DFT results

According to r2SCAN+rVV10, the reaction N-AlMe(OiPr)* + N → N-AlMe(OCMe2)* + NH (hydrogen abstraction by a radical; following N-H* + AlMe2(OiPr) → N-AlMe(OiPr)* + CH4; the grafted Al is bonded to one N and one NH2 of the surface) on AlN(10-10) surface with one NH2 bonded to each topmost Al atom and one H to each topmost N atom (periodic cell with a 0.93 nm² cross section) has a change in zero-point energy from the adsorbed initial state to the transition state of -0.18 eV, a ΔZPE (separated reactants → transition state) of -0.18 eV and a ΔE_ZPE of reaction, separated products minus separated reactants of -0.17 eV.

At the r2SCAN+rVV10 level, the reaction H* + H* → H2(g) (recombinative desorption) with one atom from each of two neighbouring top atoms that aren't dimerised (GeH-H and GeH-H) on H-covered Si(001)-2×1, with its top layer of Ge (2.36 nm² cell) shows a ZPE correction to the barrier of -0.09 eV and a ΔZPE of reaction (to separated products) of -0.13 eV.

At the r2SCAN+rVV10 level, the reaction O-H* + Zr(NMe2)4 → O-Zr(NMe2)3* + HNMe2 (first ligand exchange) on β-Ga2O3(010), hydroxylated, terminal OH 5.8 nm⁻², bridging OH 5.8 nm⁻² (1.37 nm² slab cell) (remark: other bonds change too) shows a zero-point correction to the activation barrier, from the start of the path of -0.06 eV, a ZPE(TS) − ZPE(separated reactants) of -0.03 eV and a ZPE contribution to the overall reaction energy, with reactants and products both at infinite separation of 0.02 eV.

According to r2SCAN+rVV10, the reaction N-AlMeCl* + NH3 → N-AlCl(NH2)* + CH4 (co-reactant's ligand exchange; following N-H* + AlMe2Cl → N-AlMeCl* + CH4; the grafted Al is bonded to one N and two NH2 of the surface) on β-Si3N4(0001), surface coverage 6.0 NH2 nm⁻² and 6.0 NH nm⁻² (1.50 nm² slab cell) has a change in activation energy on including ZPE, with the adsorbed state as the initial state of -0.12 eV, a ZPE(TS) − ZPE(separated reactants) of -0.05 eV, a ΔZPE_ads before reaction of 0.07 eV and a ZPE contribution to the overall reaction energy, with reactants and products both at infinite separation of 0.01 eV.

At the r2SCAN+rVV10 level, the reaction SiH2Cl* → SiHCl* + H* (decomposition of an adsorbed fragment; the group's H moves to a surface Si atom that is three or more bonds from its site, and its Si atom bonds to a surface Si atom that is two bonds from its site) at the two atoms of one dimer (Si-SiH2Cl and Si-Cl) on otherwise clean Si(001)-(2×1) with one subsurface C atom directly below the reaction site (2.36 nm² slab cell) shows a ZPE correction to the barrier of -0.09 eV.

According to r2SCAN+rVV10, the reaction O-GaMe2* + H2O → O-GaMe(OH)* + CH4 (co-reactant's ligand exchange; following O-H* + GaMe3 → O-GaMe2* + CH4; the grafted Ga is bonded to one O and one OH of the surface) on hydroxylated (0001) surface of wurtzite-type ZnO, bearing 5.6 bridging OH groups per square nanometre (1.08 nm² slab cell) (remark: the polar slab has an unscreened field) has a change in activation energy on including ZPE, with the adsorbed state as the initial state of -0.08 eV, a ZPE(TS) − ZPE(separated reactants) of 0.05 eV, a ΔZPE_ads before reaction of 0.13 eV and a ZPE contribution to the overall reaction energy, with reactants and products both at infinite separation of 0.10 eV.

According to r2SCAN+rVV10, the etch step (*Ge)3GeH + HF(g) → (*Ge)2GeHF + *GeH (HF breaking the Ge-Ge back bond) on H-Ge(111) surface with each top Ge atom singly terminated (periodic slab with a lateral area of 1.25 nm²) has a ΔE_ZPE, adsorbed reactant to TS of -0.10 eV, a ΔZPE (separated reactants → TS) of -0.06 eV, a ZPE correction to E_ads (before reaction) of 0.04 eV and a ZPE correction to ΔE_rxn (product relative to separated reactants) of 0.01 eV.

According to r2SCAN+rVV10, the reaction H* + H* → H2(g) (recombinative desorption) at two bonded surface atoms (Ga-H and As-H) on otherwise clean GaAs(110) surface (1.35 nm² slab cell) has a ZPE correction to the barrier of -0.08 eV and a ΔZPE of reaction (to separated products) of -0.12 eV.

According to r2SCAN+rVV10, the etch step (*Si)2Si(OH)2 + H2O(g) → (*Si)Si(OH)3 + *SiH (H2O breaking the Si-Si back bond; once the site has reacted with 1 H2O) on Si(100)-(2×1) slab fully H-capped at the dimers, one H per dimer atom (lateral cell area of 1.18 nm²) has a ZPE(TS) − ZPE(adsorbed state) of -0.03 eV, a ΔZPE of the transition state relative to the separated reactants of 0.08 eV, a zero-point energy correction to the pre-reaction adsorption energy of 0.11 eV and a ZPVE correction to ΔE_rxn (product relative to separated reactants) of 0.03 eV.

According to r2SCAN+rVV10, the etch step CH3Cl(g) → CH3 (on 1 O) + Cl (on 1 Ti) (CH3Cl breaking its C-Cl bond) on clean (110) facet of rutile-structured TiO2 (lateral cell area of 1.15 nm²) (remark: sensitive to the slab's thickness) has a ZPE(TS) − ZPE(adsorbed state) of -0.02 eV, a ΔZPE of the transition state relative to the separated reactants of 0.02 eV, a zero-point energy correction to the pre-reaction adsorption energy of 0.04 eV and a ZPVE correction to ΔE_rxn (product relative to separated reactants) of 0.05 eV.

According to r2SCAN+rVV10, the etch step (*O)2SiCl2 + HCl(g) + H2O(g) → (*O)SiCl3 + *OH + H2O(g) (HCl breaking the Si-O back bond, with H2O as the proton's relay; once the site has reacted with 1 HCl) on a-SiO2 (4.1 OH/nm²) (Si site with initial bond lengths Si-O 1.60, 1.61 Å and Si-Cl 2.02, 2.04 Å, breaking the 1.61 Å bond, 1.45 nm² cell) (remark: one patch of a glass that a learned potential made; one site of one small amorphous model; the surface is metastable, as it has a lower form) has a ΔE_ZPE, adsorbed reactant to TS of 0.07 eV, a ΔZPE (separated reactants → TS) of 0.21 eV, a ΔE_ZPE (coadsorption of both molecules, before reaction) of 0.14 eV and a zero-point vibrational energy (ZPVE) correction to the reaction energy, with reactants and products at infinite separation of 0.12 eV.

At the r2SCAN+rVV10 level, the reaction B2H6 → H* + B2H5* (dissociative adsorption) on bare Cu(111) facet (0.88 nm² slab cell) shows a change in activation energy on including ZPE, with the adsorbed state as the initial state of -0.12 eV, a ZPE(TS) − ZPE(separated reactants) of -0.13 eV, a ΔZPE_ads before reaction of -0.01 eV and a ZPE(product) − ZPE(separated reactants) of -0.09 eV.

At the r2SCAN+rVV10 level, the reaction O-H* + Hf(MeCp)2Me(OMe) → O-Hf(MeCp)2(OMe)* + CH4 (first ligand exchange) on monoclinic HfO2(-111) ALD starting surface with 2.3 terminal hydroxyls and 2.3 bridging hydroxyls (OH) per nm² (1.31 nm² slab cell) (remark: other bonds change too) shows a change in activation energy on including ZPE, with the adsorbed state as the initial state of -0.13 eV, a ZPE(TS) − ZPE(separated reactants) of -0.09 eV and a ZPE contribution to the overall reaction energy, with reactants and products both at infinite separation of -0.04 eV.

At the r2SCAN+rVV10 level, the etch step *TiCl3 + *Cl → TiCl4(g) (the Ti is an adatom, and takes Cl from the terrace) on Ti(0001) with 5.1 Cl per nm² on its terrace (1.19 nm² cell) (remark: r2SCAN+rVV10's magnetism here may be an artefact) shows a ΔZPE of the barrier of -0.02 eV and a ΔZPE of reaction with the products at infinite separation of -0.02 eV.

At the r2SCAN+rVV10 level, the etch step *PtF5 + *F → PtF6(g) (the Pt is an adatom, and takes F from the terrace) on (111) surface of platinum carrying 8.4 F per nm² on the terrace (lateral cell area of 1.07 nm²) (remark: its electronic state is in doubt) shows a zero-point energy correction to the activation barrier, measured from the initial state of the path of 0.00 eV.

At the r2SCAN+rVV10 level, the reaction GaH(g) + NH2* → NH(GaH2)* (insertion in a surface bond) at a surface In atom on H-terminated InN(0001) apart from the reaction site (three-quarters of the surface atoms H-terminated, an adjacent In among them, A = 1.30 nm² per cell) (remark: the surface rearranged as it relaxed) shows a change in activation energy on including ZPE, with the adsorbed state as the initial state of -0.20 eV, a ZPE(TS) − ZPE(separated reactants) of -0.07 eV, a ΔZPE_ads before reaction of 0.13 eV and a ZPE(product) − ZPE(separated reactants) of -0.03 eV.

According to r2SCAN+rVV10, the etch step SF6(g) → F (on 3 Mo) + SF5 (near the surface, with no covalent bond to it), where the SF5 is held as an anion (SF6 breaking its S-F bond) on monolayer MoS2, with one top S in 16 missing (periodic slab with a lateral area of 1.40 nm²) has a ΔE_ZPE, adsorbed reactant to TS of -0.11 eV, a ΔZPE (separated reactants → TS) of -0.10 eV, a ZPE correction to E_ads (before reaction) of 0.01 eV and a ZPE correction to ΔE_rxn (product relative to separated reactants) of -0.14 eV.

At the r2SCAN+rVV10 level, the reaction NH2* → NH* + H* (decomposition of an adsorbed fragment; the group's H moves to a surface N atom that is three or more bonds from its site, and its N atom bonds to a surface Ga atom that is two bonds from its site) at two bonded surface atoms (Ga-NH2 and N-H) on otherwise clean GaN(11-20) (1.14 nm² cell) shows a ZPE correction to the barrier of -0.12 eV and a zero-point energy correction to the reaction energy of -0.02 eV.

At the r2SCAN+rVV10 level, the reaction Sb (adatom) + As (top layer) → Sb (top layer) + As (adatom) (an adatom's exchange into the top layer) on clean Si(001)-2×1, with its top layer of As (2.36 nm² cell) shows a ZPE correction to the barrier of -0.02 eV and a zero-point energy correction to the reaction energy of -0.01 eV.

At the r2SCAN+rVV10 level, the reaction O-Hf(NEtMe)3* + H2O → O-Hf(NEtMe)2(OH)* + HNEtMe (co-reactant's ligand exchange; following O-H* + Hf(NEtMe)4 → O-Hf(NEtMe)3* + HNEtMe; the grafted Hf is bonded to one O and one OH of the surface) on hydroxylated hexagonal La2O3(0001) (10.0 OH nm⁻²) (1.20 nm² slab cell) shows a change in activation energy on including ZPE, with the adsorbed state as the initial state of -0.09 eV, a ZPE(TS) − ZPE(separated reactants) of 0.01 eV, a ΔZPE_ads before reaction of 0.11 eV and a ZPE contribution to the overall reaction energy, with reactants and products both at infinite separation of 0.12 eV.

According to r2SCAN+rVV10, the reaction MoF6 → MoF5* + F* (dissociative adsorption) on bare Al(111) facet (1.10 nm² slab cell) has a change in activation energy on including ZPE, with the adsorbed state as the initial state of -0.03 eV, a ZPE(TS) − ZPE(separated reactants) of -0.05 eV, a ΔZPE_ads before reaction of -0.03 eV and a ZPE(product) − ZPE(separated reactants) of -0.05 eV.

At the r2SCAN+rVV10 level, the reaction SiH4(g) → SiH3* + H* (dissociative adsorption) at the two atoms of one dimer (bare Si and bare Si) on clean Si(001)-2×1 with a single Ga atom at the nearest non-bonded equivalent surface site (2.36 nm² slab cell) shows a change in activation energy on including ZPE, with the adsorbed state as the initial state of -0.02 eV, a ZPE(TS) − ZPE(separated reactants) of 0.02 eV, a ΔZPE_ads before reaction of 0.04 eV and a ZPE(product) − ZPE(separated reactants) of 0.06 eV.

At the r2SCAN+rVV10 level, the ligand transfer F* + SiCl(CH3)3 → Cl* + SiF(CH3)3, which hands Cl to the added Al atom (originally bonded to 5 F) on AlF3/α-AlF3(01-12) with one AlF3 unit added (lateral cell area of 1.92 nm²) shows a ZPE(TS) − ZPE(adsorbed state) of -0.02 eV, a ΔZPE of the transition state relative to the separated reactants of 0.02 eV, a zero-point energy correction to the pre-reaction adsorption energy of 0.05 eV and a ZPE(separated products) − ZPE(separated reactants) of -0.01 eV.

According to r2SCAN+rVV10, the reaction Si2H6(g) → SiH3* + SiH3* (dissociative adsorption) at the two atoms of one dimer (bare Si and bare Si) on H-terminated Si(001)-(2×1) apart from the reaction site, with one As atom in the nearest equivalent top-layer site not bonded to the reaction site (no hydrogen adsorbed on arsenic, 2.36 nm^2 supercell) has a change in activation energy on including ZPE, with the adsorbed state as the initial state of -0.07 eV, a ZPE(TS) − ZPE(separated reactants) of -0.04 eV, a ΔZPE_ads before reaction of 0.03 eV and a ZPE(product) − ZPE(separated reactants) of 0.05 eV.